Computed values

K₄H₃F [I4/mmm] by r2SCAN (remark: doubtful) -> directional harmonic mean hole mass ⟨1/m_h*⟩⁻¹ 1.303 m0
L12 GaPu₃, (311)-oriented surface, 4.0 Å thick by PBEsol (remark: not the ground state) -> calculated electronic band gap 0.0 eV